Calculated properties

According to HSE06, Cu substituting for Pt in L12 Pt3Sn (space group Pm-3m) (1 in 24) has a DOS within ~0.4 eV of E_F of 0.183 states/eV per atom.

At the HSE06+D3(BJ) level, ordered Si0.75Ge0.25S (space group No. 8) shows a volume per atom of 21.7 Å3/atom.

At the SOGGA level, a neutral Bi antisite on the I site in a sheet of ordered BiOBr0.5I0.5 (24-atom simulation cell) (remark: doubtful: the moment doesn't fit the electron count, so bands are partly filled on this k-mesh) shows a total magnetization of the cell of 0.667 Bohr magnetons and a highest spin moment of any atom of 0.234 Bohr magnetons.

According to mBEEF, Nb2WGe6 (space group C222) has a DOS within ~0.4 eV of E_F of 0.349 states/eV per atom.